Computed values

According to PBEsol+SOC, BaTb₂PdO₅ [P4/mbm] (remark: doubtful) has a maximum atom-resolved spin moment of 5.737 μ_B and a maximum on-site orbital magnetic moment (absolute value) of 1.528 μ_B.

According to HSEsol, neutral antisite Li on the Ti sublattice in 3R-lithium titanium disulfide [R3̄m] (52-site supercell) has a density of states within about 0.4 eV of the Fermi energy of 0.333 states/eV per atom.

According to GGA-PBEsol, Ag₂PO₄(0 0 1) surface [Fddd] (slab thickness = 5.9 Å) has a surface formation energy of 0.6 J/m2.

According to EAM (force field), the (001) surface of Pd4Ag [Immm] (6.9 Å film) has a surface formation energy of 1.9 J/m2.

At the HSE level, Ba₃Ga₄Si₂ [C2/m] (remark: doubtful: it includes the strain energy of another functional's geometry) shows a formation enthalpy of -0.5 eV per atom.

At the mBEEF level, the (11-20) surface of Ba2PdSe [R-3m] (9.1 Å film) (remark: doubtful: it includes the strain energy of another functional's geometry) shows a surface formation energy of 0.5 J/m2.

At the HSE level, TaPt₂Ni [Pmmn] shows a density of states within about 0.4 eV of the Fermi energy of 0.351 states/eV per atom.

At the HSE level, SrMg₂Au₄Al(101̄0) surface [R3̄m] (slab thickness = 5.2 Å) (remark: doubtful: it includes the strain energy of another functional's geometry) shows a surface formation energy of 0.8 J/m2.

According to HSE, a neutral Rh-site vacancy in Nb₃Rh [Fm3̄m] (Nb-rich environment, 32 atoms per supercell) (remark: doubtful: it includes the strain energy of another functional's geometry) has a ΔE_f of 2.9 eV.

At the GGA-PBEsol level, W₂Ru₂CuNi₃ [Fmmm] shows a B_0 of 281 GPa.

According to BEEF-vdW, Ti₂NbGe₂(1 0 0) surface [P4/mbm] (slab thickness = 6.8 Å) has a surface formation energy of 2.3 J/m2.

According to GGA-PBEsol, Fe₂Pt₃Ni(1 0 1) surface [P4/mmm] (slab thickness = 10.4 Å) has a density of states within about 0.2 eV of the Fermi energy of 1.076 states/eV per atom, a spin polarisation in the vicinity of the Fermi level of -49.01 % and a maximum atom-resolved spin moment of 3.066 μ_B.

At the PBEsol+DMFT level, MoFeIr₆ [P4/mmm] (remark: not the ground state) shows a maximum long-time d-shell magnetic moment in the paramagnetic phase of 2.182 μ_B and a largest instantaneous d-shell magnetic moment of 2.579 μ_B.

According to r²SCAN, CrIr₄(0 0 1) surface [I4/m] (slab thickness = 9.4 Å) has an average nearest-neighbor distance ⟨d_NN⟩ of 2.620 Å, a slab thickness d between the centres of the outermost atoms of 7.732 Å and a shortest interatomic contact of 2.573 Å.

At the HSE level, a neutral In-on-Br antisite (4-fold site) in SrInClBr2 [P21/m] (30-atom cell, from the pure elements) (remark: doubtful: the cell, or its vacuum, may be too small for this result) shows a ΔE_f of 3.6 eV.

At the GGA-PBEsol level, IrPt(101̄1) surface [R3̄m] (slab thickness = 7.1 Å) shows a density of states within about 0.2 eV of the Fermi energy of 1.468 states/eV per atom.

At the G0W0+BSE level, MgZn₃C₄N₈ [R3̄m] shows a n(589 nm) with excitonic effects of 2.023.

At the r²SCAN level, the (100) surface of USbTe [P4/nmm] (10.6 Å film) shows an E_vac − E_F of 4.2 eV.

According to SCAN+rVV10, a substitutional S impurity at the C site (next to 2 Hf, 3 Ta and 1 V) in HfTa₄VC₄ [P2/m] (1/16 substitution) has a density of states within about 0.4 eV of the Fermi energy of 0.359 states/eV per atom.

At the GGA-PBEsol level, Au substituting for Co in ScCoAl5 [P4/mmm] (1 in 4) shows a substitution energy of 0.8 eV.

According to GGA-PBEsol, a film, in (110) orientation, of GdPdBi (thickness ≈ 12 Å) has a unit cell dimension a of 4.713 Å, a b of 6.665 Å, an average nearest-neighbor distance ⟨d_NN⟩ of 2.810 Å and a thickness between the outermost atoms of 9.731 Å.

According to HSE, neutral interstitial Sc in ScMnAsO [P4/nmm] (32-site supercell) (remark: doubtful) has a net magnetic moment of the simulation cell (spin only) of 34.62 μ_B.

At the PET-OMat-S (machine-learned potential) level, CsHg₂GaSe₄(0 0 1) surface [I222] (slab thickness = 13.7 Å) shows a surface formation energy of 0.1 J/m2.

At the HSE level, the (100) surface of Mg2Pd [I4/mcm] (12.6 Å film) (remark: doubtful) shows a density of states within about 0.2 eV of the Fermi energy of 0.398 states/eV per atom.